Calculated properties

[SCAN+rVV10] Al2Fe3B2 (Cmmm): net spin moment = 0.34 μ_B/atom
[AM05] gamma′-AlNi3, under biaxial strain of -2% in the (001) plane: net spin moment = 0.15 μ_B/atom; vs observed: unstrained AlNi3 (L12, Pm-3m): saturation moment per atom 0.0575 μB
[PBEsol+U] SmBi2O4Cl (P4/mmm): net spin moment = 0.62 μ_B/atom
[AM05] SnMn3 (Fm-3m) (remark: not the ground state): net spin moment = 2.42 μ_B/atom
[r²SCAN] NiCo2Fe5 (Cmm2), uniaxially strained by -2% along [100]: net spin moment = 2.21 μ_B/atom
[r²SCAN] Ga4Co5Mn (P4/mmm) (remark: doubtful: the cell isn't fully relaxed): net spin moment = 0.48 μ_B/atom
[r2SCAN+rVV10] GaFe3 (Pm-3n): net spin moment = 1.86 μ_B/atom
[r²SCAN] NiCoFeMn (R3m), under biaxial strain of +3% in the (0001) plane: net spin moment = 2.14 μ_B/atom; vs observed: unstrained NiCoFeMn (fcc, Fm-3m): saturation moment per atom 0.19 μB (as-cast, not at 0 K)
[r²SCAN] VNbF6 (I4/mmm): net spin moment = 0.00 μ_B/atom
[HSE06] AgGdSe2 (I41md), under 3 GPa: net spin moment = 1.75 μ_B/atom
[PBEsol+SOC] USbS (I4/mmm): net spin moment = 0.68 μ_B/atom
[optB88-vdW] SnZrNi2O6 (R3), AFM stacking of FM (0001) layers: net spin moment = 0.00 μ_B/atom
[LDA+U] Sr2NiSeO6 (I4/m) (remark: not the ground state): net spin moment = 0.20 μ_B/atom
[vdW-DF] TaNiCo8Nb2 (P3m1): net spin moment = 0.13 μ_B/atom
[LDA] AlPt2Mn (Cmmm) (remark: not the ground state): net spin moment = 0.95 μ_B/atom
[r²SCAN] RhIrFe6Ti8 (I4/mmm) (remark: doubtful): net spin moment = 0.12 μ_B/atom